{"compound": "YTaPb", "space_group": "P4/nmm", "method": "HISS", "volume [Å³/atom]": 24.2}